DFT results

InSnSb2 (Cmmm) was studied in mBEEF, where its volume per atom equals 28 A^3/atom.